crystal, system, functional, remark, acceptor level (-/0) below E_c [eV], double acceptor level (2-/-) below E_c [eV], acceptor level (-/0) above E_v [eV], double acceptor level (2-/-) above E_v [eV]
interstitial O in amorphous InGaZnO4 (cooled at 3 K/ps), "at a site where it rests at charge 0 as a peroxide ion, with O bonded to Ga at 2.02 Å, In at 2.22 Å, and O bonded to In at 2.16 Å, In at 2.24 Å", DD-PBE0, "a learned potential made the glass; not checked against measurements, and a related check on crystals missed; a single hole may be bound too weakly; one site in one model", 1.18, 1.67, 2.50, 2.01